Simulation summary

formula  space group  case  functional  remark  enthalpy of formation [eV per atom]
orthorhombic Zr2Cu3AgSi4 (zirconium copper silver silicide)  C222, No. 21  -  r2SCAN meta-GGA  -  -0.39
cubic HfZrRuCo intermetallic  F-43m, No. 216  -  DFT-LDA  doubtful: it includes the strain energy of another functional's geometry  -0.49
triclinic Sn2Ge2RuP4  P1, No. 1  -  MS-PBEl  doubtful: it includes the strain energy of another functional's geometry  -0.13
triclinic NaIBr3  P-1, No. 2  -  HSE06 hybrid DFT  doubtful: it includes the strain energy of another functional's geometry  -0.75
BaAgZn2  R-3m  -  r2SCAN meta-GGA  -  -0.21
Rh4InSn6  I-42m  -  WC  doubtful: it includes the strain energy of another functional's geometry  -0.37
LaBi2Sn3O6Br3  Cm  -  MACE-MPA-0 (machine-learned potential)  -  -1.73
triclinic Zn3Cd3B2P2O14  P1, No. 1  -  DFT (PBEsol)  -  -1.91
monoclinic MgAu3Zn4 intermetallic  C2/m, No. 12  -  r2SCAN+SOC  doubtful: it includes the strain energy of another functional's geometry  -0.28
rhombohedral Ru2Rh2Co3 intermetallic  R3m, No. 160  -  DFT (PBEsol)  -  0.11
orthorhombic Ta2MoIr3 intermetallic  Pmc2_1, No. 26  -  LAK  doubtful: it includes the strain energy of another functional's geometry  -0.60
trigonal CoPdNi intermetallic  P3m1, No. 156  -  r2SCAN meta-GGA  -  0.07
trigonal P2WO8  P-3m1, No. 164  nanosheet, 1 layer  HSE06 hybrid DFT  doubtful: it includes the strain energy of another functional's geometry  -2.09
In4AlP4Sb  I-4m2  -  DFT (PBEsol)  -  -0.21
hexagonal ScPt3Al2 intermetallic  P6_3/mmc, No. 194  -  HSE06 hybrid DFT  doubtful: it includes the strain energy of another functional's geometry  -1.36
monoclinic SnHfGe2O7  C2, No. 5  -  r2SCAN meta-GGA  -  -2.21
rhombohedral BaIrIn2 intermetallic  R3m, No. 160  -  r2SCAN+SOC  doubtful: it includes the strain energy of another functional's geometry  -0.40
SrMg2Cu2Sn2  R-3m  -  DFT (PBEsol)  -  -0.32
PtNiS4  P2/m  sheet, 1 layer  HSE06+D3(BJ)  doubtful: it includes the strain energy of another functional's geometry  -0.29
tetragonal BaRhPdSb2 (barium rhodium palladium antimonide)  P4/nmm, No. 129  -  HSE06 hybrid DFT  doubtful: it includes the strain energy of another functional's geometry  -0.94
cubic Sc2PdAg intermetallic  Fm-3m, No. 225  -  HSE06 hybrid DFT  doubtful: it includes the strain energy of another functional's geometry  -0.66
monoclinic La2Pt2NiPd7 intermetallic  C2/m, No. 12  -  r2SCAN+rVV10  -  -0.61
tetragonal Ta5Rh intermetallic  P4/mmm, No. 123  -  MS-B86bl  doubtful: it includes the strain energy of another functional's geometry  -0.19
CsZnInP2  C2/m  -  BEEF-vdW  doubtful: it includes the strain energy of another functional's geometry  -0.33
tetragonal Cu2CrS4 (copper chromium sulfide)  P-42m, No. 111  -  rVV10  -  -0.48
ZnGa2O4 spinel  -  -  TM  -  -1.88
cubic MgPdAuZn intermetallic  F-43m, No. 216  -  HSE06 hybrid DFT  doubtful: it includes the strain energy of another functional's geometry  -0.61
Sc4CSe3  Cmmm  -  SG4  -  -1.45
hexagonal PtAg3 intermetallic  P-6m2, No. 187  -  OFR2  -  -0.03
orthorhombic Cu2HgSiO4  Pmn2_1, No. 31  -  DFT (PBEsol)  -  -1.19
La2AlSi  Pmc21  -  PET-OMAD-S (machine-learned potential)  -  -0.58
monoclinic Zn4SnPbGe2As8  C2, No. 5  -  r2SCAN meta-GGA  -  -0.20